When the reaction N(CH3)2* + CH3OH* → HN(CH3)2* + CH3O* on Mo(110) is calculated with r2SCAN+rVV10//rev-vdW-DF2 (remark: the same calculation in rev-vdW-DF2 missed its lab check), the Ea relative to separately adsorbed reactants is 0.47 eV.

We ran r2SCAN+rVV10//rev-vdW-DF2 on the reaction Ru(C2H5)Cp(CO)2* + O* → Ru(C2H5)Cp(CO)* + CO2* on Ru(0001) (remark: the same calculation in rev-vdW-DF2 missed its lab check; the saddle is only one stage's, and another may be higher; DFT didn't follow the whole path) and found that its Ea relative to separately adsorbed reactants is 1.67 eV.